Simulation summary

aqueous HF + H$_{3}$PO$_{4}$ etch step that breaks the Si-O bond of the SiO$_{2}$ model cluster Si(OSiH$_{3}$)$_{3}$-OSiH$_{3}$, extra explicit H2O: 3, etchant: 1 mol/L, preassociated, mechanism: associative | LC-ωPBE-D3(BJ)/SMD//B3LYP-D4 (remark: this method missed its lab check) | Gibbs energy of the reactant complex relative to the separated reactants (25 °C) 35.5 kJ/mol | Gibbs energy of the first transition state relative to the separated reactants (Si-F forms and H transfer, 25 °C) 70.6 kJ/mol | Gibbs energy of the first intermediate relative to the separated reactants (adduct, 25 °C) 54.2 kJ/mol | Gibbs energy of the second transition state relative to the separated reactants (H transfer, 25 °C) 54.3 kJ/mol | Gibbs energy of the second intermediate relative to the separated reactants (adduct, 25 °C) 52.2 kJ/mol | Gibbs energy of the third transition state relative to the separated reactants (Si-O breaks, 25 °C) 58.3 kJ/mol
(101) surface of α-cristobalite SiO$_{2}$ with 4.9 Q³ silanols per nm², reaction O-TaCl4* + H2 → O-TaHCl3* + HCl (co-reactant's ligand exchange; following O-H* + TaCl5 → O-TaCl4* + HCl; the grafted Ta is bonded to one O and one OH of the surface), simulation box cross-sectional area: 1.63 nm2 | HSE06-D3(BJ)//r2SCAN+rVV10 | calculated gap of the thin slab with its surface states (before the step) 4.25 eV | highest occupied level of the slab (before the step, relative to vacuum) -8.60 eV | lowest unoccupied level of the slab (before the step, relative to vacuum) -4.35 eV | calculated gap of the thin slab with its surface states (at the transition state) 4.47 eV | calculated gap of the thin slab with its surface states (after the step, with any gaseous product gone) 4.63 eV | highest occupied level of the slab (after the step, with any gaseous product gone, relative to vacuum) -8.22 eV
Pt(001)/P4mm-BaTiO$_{3}$(001)/Pt(001) junction in short circuit, 17 cation planes (BaO termination), fcc Pt in-plane strained to match the film, abrupt single-domain, top-side terminal cations entirely replaced by Sr | PBEsol with a finer k-mesh on r2SCAN+rVV10 geometries (remark: not checked against measurements) | energy difference between the polarities (polarized up minus down) 0.39 J/m²
gaseous SbH2(OtBu), name: (tert-butoxo)dihydridoantimony | B2GP-PLYP-D3(BJ)//ωB97X-D3(BJ) (remark: not checked against measurements; the ion is at best metastable) | adiabatic ionization energy 8.54 eV
aqueous [Ce(C6H4O2)2(C6H5O2)(OH)]³⁻, roughly octahedral, doublet, ligand bound by 5 phenolic O, protonated at phenolic O; ligand, in any protonation state: catecholate | ωB97M-V/SMD//B3LYP-D4 with no outer waters | intrinsic atomic orbital charge on Ce 1.23 e | mean intrinsic atomic orbital charge per C6H4O2 ligand -1.40 e | intrinsic atomic orbital charge on the C6H5O2 ligand -0.83 e | intrinsic atomic orbital charge on the hydroxide ligand -0.60 e | intrinsic atomic orbital charge on the most positive H 0.374 e | spin population on Ce 1.01
tetragonal (P42/nmc) HfO2 with Ce on 12.5% of the cation sites, clamped to the polar phase's (111) plane at 0% biaxial strain, in its own lowest orientation, one quasi-random Hf28Ce4O64 cell | r2SCAN+rVV10 (remark: this method missed its lab check; the tetragonal cell is distorted, and is tetragonal only on average) | energy relative to the polar Pca21 film 43.0 meV per formula unit
V_N near the Si$_{2}$N$_{2}$O/Si(001) interface, z = 0.4 Å into a-Si$_{2}$N$_{2}$O (z = 0 at interface 1), bonding neighbors: 3 Si | HSE06 (remark: one site in one model; one charge is only metastable; this method missed its lab check) | transition level above valence band of Si (+1/0) 1.73 eV | transition level below conduction band of Si (+1/0) -0.60 eV | transition level above valence band of amorphous Si2N2O (+1/0) 3.24 eV | transition level below conduction band of amorphous Si2N2O (+1/0) 1.76 eV | transition level above valence band of Si (+1/-1) 1.36 eV | transition level below conduction band of Si (+1/-1) -0.23 eV
gaseous InMe3(PMe3), name: trimethyl(trimethylphosphine)indium | binary-encounter-Bethe (BEB) theory on Hartree-Fock orbitals with an ωB97M-V threshold (remark: this method missed its lab check) | peak total electron-impact ionization cross section 25.9 Å²
transition state of the gas-phase abstraction Mo((CH3)3CN)2(N(CH3)2)2 + H → Mo((CH3)3CN)2(CH3NCH2)(N(CH3)2) + H2, on the S = 1/2 spin surface | ωB97X-D3(BJ) | C-H distance (breaking bond) 1.25 Å | C-H Mayer bond order (breaking bond) 0.64 | H-H distance (forming bond) 1.09 Å | H-H Mayer bond order (forming bond) 0.32
t-ZrO$_{2}$ (101) slab in vacuum (P42/nmc, 6 cation layers), Miller indices referred to a 3.6 × 3.6 × 5.2 Å cell, clean surfaces, 2 Dy substituting for Zr and 1 O vacancy per 45 Å² cell, dopants in the central layers | LDA on r2SCAN+rVV10 geometries (remark: not checked against measurements; the doped film is only metastable) | solution energy (taking up bixbyite Dy2O3 and giving off monoclinic ZrO2) -0.218 eV per Dy | magnitude of the change on doping in the vacuum-level step 0.04 eV
amorphous In-Ga-Zn oxide (In:Ga:Zn = 1:4:1), Ga atom (neighbours O at 1.84, 1.86, 1.87 and 1.89 Å; nearest metal Ga at 2.84 Å; 6.2 Å from the defect) at an O vacancy holding one H (charge 0; as H on metal; the missing O was bonded to 1 In, 1 Ga and 1 Zn; nearest metals Zn at 2.3 Å, Ga at 2.4 Å, In at 2.6 Å, Ga at 2.9 Å and Zn at 3.1 Å) | HSE06 on r2SCAN geometries (remark: not checked against measurements; a learned potential made the glass; this method's Ga and In couplings were 30 to 70% too small in two measured radicals; the isotropic part lacks core polarization; this form is never the stable one in HSE06) | isotropic ⁶⁹Ga hyperfine coupling 54.5 MHz | principal ⁶⁹Ga hyperfine value (smallest in size) 52.3 MHz | principal ⁶⁹Ga hyperfine value (middle in size) 52.8 MHz | principal ⁶⁹Ga hyperfine value (largest in size) 58.3 MHz
amorphous In-Ga-Zn oxide (In:Ga:Zn = 2:1:3), O atom (bonded to 1 In and 2 Zn at 1.86 to 2.09 Å), defect-free, quenched sample 3 | r2SCAN with semicore states (remark: such values missed their lab check; a learned potential made the glass) | quadrupole coupling C_Q of ¹⁷O 3.76 MHz
amorphous In-Ga-Zn oxide (In:Ga:Zn = 1:2:1), O atom (bonded to 1 In and 2 Ga; 3.09 Å from the defect) at an O vacancy (charge 0; the missing O was bonded to 2 In and 1 Ga; nearest metals Zn at 1.5 Å, Ga at 1.8 Å, In at 2.2 Å, In at 2.4 Å and In at 3.7 Å) | r2SCAN (remark: such values missed their lab check; a learned potential made the glass) | quadrupole coupling C_Q of ¹⁷O 5.80 MHz | field-gradient asymmetry η 0.65
amorphous InGaZnO$_{4}$ surface model (OH coverage = 6.9 nm⁻²), band of the bend of CH bonded to two C and O (mixed with the umbrella of CH3 bonded to C; 2 modes per cell) at the reacting site after the step O-AlMe(OiPr)* + H2O → O-Al(OH)(OiPr)* + CH4 (earlier: AlMe2(OiPr) monomer binds at O-H and loses Me as CH4), computational cell 1.2 nm² in area | r2SCAN+rVV10 (remark: such values missed their lab check in r2SCAN+rVV10; one small patch, and a learned potential made the glass; the product may have lower forms) | harmonic wavenumber (intensity-weighted mean) 1378 cm-1 | harmonic wavenumber with D in place of H 1059 cm-1
wurtzite gallium nitride (space group No. 186), ($\mathrm{Mg_{Ga}}$–$\mathrm{B_{Ga}}$) defect complex, charge 0, spin 1/2, about C1 symmetry, nucleus: N with 4 Ga at 1.94 to 1.96 Å, 2.97 Å from the atom with the most spin | r2SCAN on HSE06 geometries (remark: in a test radical the isotropic part was over 25% off the all-electron value) | isotropic ¹⁴N hyperfine coupling a 5.17 MHz | axial ¹⁴N hyperfine coupling b (A∥ = a + 2b) 2.86 MHz
Pd on Al sites at the (211) twin boundary in θ-CuAl$_{2}$, Al substitutional site, 0.6 Å off the boundary plane, 1 solute/0.74 nm² | r2SCAN (remark: not checked against measurements) | segregation energy from a substitutional site in bulk CuAl2 (negative if bound) -0.69 eV